{"formula": "In2Tl3Cl2Br3", "sg": "Cm", "xc": "DFT-r2SCAN", "direction-averaged optical dielectric constant": 4.800, "mean long-wavelength refractive index": 2.191}